Computed values

SCAN run on KHfCl3 (P63/mmc) (remark: doubtful: it includes the strain energy of another functional's geometry) finished: formation energy = -1.74 eV atom⁻¹
SCAN+rVV10 run on Cs₃Cu₂Cl₃IBr (I4̄m2, no. 119) (remark: doubtful: it includes the strain energy of another functional's geometry) finished: formation energy = -1.48 eV atom⁻¹
rev-vdW-DF2 run on WNbS₄ (P6̄m2, no. 187) finished: formation energy = -1.08 eV atom⁻¹
GGA-PBEsol run on BaCdAsF (P4/nmm, no. 129) finished: formation energy = -1.89 eV atom⁻¹
TM run on SrNiGe₂ (Cmcm, no. 63) (remark: doubtful: it includes the strain energy of another functional's geometry) finished: formation energy = -0.57 eV atom⁻¹
GAM run on PbSn₄Se₅ (C2/m, no. 12) finished: formation energy = -0.34 eV atom⁻¹
r²SCAN run on Y₄AsSb₂Se (P2/m, no. 10) finished: formation energy = -1.69 eV atom⁻¹
GGA-PBEsol run on ScPt₆Bi (P4/mmm, no. 123) finished: formation energy = -0.53 eV atom⁻¹
mBEEF run on Mn₅PtCo₆ (Cmmm, no. 65) (remark: doubtful: it includes the strain energy of another functional's geometry) finished: formation energy = -0.20 eV atom⁻¹
DFT-LDA run on Y4PSb3 (Cmmm) (remark: doubtful: it includes the strain energy of another functional's geometry) finished: formation energy = -1.31 eV atom⁻¹
GGA-PBEsol run on MnFe3PtPd (Pmm2) (remark: doubtful) finished: formation energy = -0.05 eV atom⁻¹
r2SCAN+D3(BJ) run on C2CuN2Se2 (C2/m) finished: formation energy = 0.44 eV atom⁻¹